r²SCAN gives a Te–Cd defect pair (TeP–CdGa) in zinc-blende GaP in F-43m (charge 0) a q_Bader(P) averaged over 3 atoms 3.1 Å from the defect center of -0.80 e, a q_Bader(Ga) averaged over 3 atoms 3.3 Å from the defect center of 0.76 e, a q_Bader(Ga) averaged over 2 atoms 4.0 Å from the defect center of 0.80 e, a q_Bader(Ga) averaged over 3 atoms 4.8 Å from the defect center of 0.80 e and a q_Bader(P) averaged over 3 atoms 5.1 Å from the defect center of -0.79 e.
r²SCAN predicts that a Se–Be defect pair (SeP–BeIn) in ZB InP (charge 0) has a q_Bader(P) averaged over 3 atoms 2.8 Å from the defect center of -1.07 e, a q_Bader(In) averaged over 3 atoms 3.4 Å from the defect center of 0.85 e, a q_Bader(In) averaged over 5 atoms 4.2 Å from the defect center of 0.82 e, a q_Bader(In) averaged over 3 atoms 5.0 Å from the defect center of 0.82 e and a q_Bader(P) averaged over 2 atoms 5.4 Å from the defect center of -0.82 e.
r²SCAN gives an P atom dissolved interstitially in amorphous W₆₄B₂₀N₁₆ (relaxed from the largest voids, mean over sites) (remark: a learned potential made the glass) a QTAIM charge of P at the saddle point of the hop with the smallest migration barrier of -0.82 e, an atomic volume of P from Bader analysis, saddle point of the easiest hop of 15.2 Å³, a local moment on the P atom at the top of the lowest migration barrier of 0 μB and a closest-atom distance from P at the transition state of the lowest-barrier diffusion hop of 2.16 angstrom.
r²SCAN gives interstitial P diffusion in Ni₂Si in Pnma (at rest P takes a site of Si and pushes that atom out, at the highest saddle for diffusion in three dimensions, P next to 5 Ni and 2 Si) a P Bader charge of -0.68 e and a phosphorus atomic volume V from Bader partitioning of 12.5 Å³.